First-principles data

Crystal & Symmetry & System & Method & Result & lab value \\
\hline
Co9B2Ge4 & I-42m & +4.5% uniaxial strain along [001] & SevenNet-0 (machine-learned potential) & mean atomic volume 11.0 A^3/atom & - \\
MnSnGe & I4mm & - & SCAN+rVV10 & formation energy 0.14 eV per atom & - \\
Ti2VReS8 & Imm2 & - & r2SCAN+D3(BJ) & formation energy -1.18 eV per atom & - \\
GeSe2 & Fdd2 & +5.4% shear strain between [100] and [010] & WC & calculated VBM–CBM gap 1.38 eV & unstrained GeSe2 (amorphous): optical gap = 2.2 eV (optical absorption) \\
Ga3AsTe3 & R3m & at 1.5 GPa & PBEsol & lattice constant a 9.868 Å; lattice parameter c 6.149 Å; mass density 6.407 g/cm³; ⟨dNN⟩ 2.827 Å; d_min(Ga–first shell) 2.979 Å; d_max from Ga to its first coordination shell 3.244 Å & - \\
Mg2Zn2Se3Te & P3m1 & on the lattice of Cd2Zn2Se3Te & PBEsol & C33 88.43 GPa; C44 14.63 GPa; polycrystalline Poisson's ratio ν (Hill average) 0.317; polycrystalline longitudinal sound velocity 4.021 km/s; transverse acoustic velocity vT in polycrystalline form 2.080 km/s; θD^el 232.6 K & - \\
MnFe3Pd3Ni & Pmm2 & at 8 GPa & r2SCAN & net magnetic moment μ 1.85 μB/atom & - \\
Ba2CaNbO6 & C2/m & - & PBEsol & formation energy -2.85 eV per atom & - \\
MnRh4CuGa2 & P4/mmm & - & LDA & net magnetic moment μ 0.45 μB/atom & - \\
Sc4PAsSb2 & P2/m & - & r2SCAN & mean atomic volume 22.4 A^3/atom & - \\
LaAuCuGa2 & P4/nmm & +1% biaxial strain in the (001) plane, other dimensions held & OFR2 & average DOS within approximately ±0.2 eV of the Fermi level 0.575 states/eV per atom & - \\
Sn2SeSO10 & C2 & at 4.5 GPa & DD-r2SCANH & calculated direct gap Eg,dir 6.234 eV & - \\